Calculated properties

[PBEsol ΔSCF on r2SCAN+rVV10 geometries] a-SiO₂ (4.1 Si-CH₃/nm²), C atom (in a molecule with no bond to the surface; bonded to H, C and N; 1.4 Å below the adsorbate-free surface's top heavy atom) of intact adsorbed imidazole, coverage 0.69 per nm² (remark: not checked against measurements; one small patch, and a learned potential made the glass): core-level C 1s binding-energy shift (relative to C bonded to H, C and N in gaseous imidazole, 1.37 and 1.37 Å from its heavy neighbours) = -1.48 eV
[RPBE ΔSCF on r2SCAN+rVV10 geometries] 0.25 ML O(hcp)/Ru(0001)-(2×2), C atom (bonded to 3 H and Hf) of intact adsorbed HfCp2Me2, coverage 0.99 per nm² (remark: not checked against measurements; at best metastable, as a reacted form is lower; the hole is probably overscreened in this small cell): core-level C 1s binding-energy shift (relative to C bonded to 3 H and Hf in gaseous HfCp2Me2, after adding the adsorbate-free surface's work function) = 0.38 eV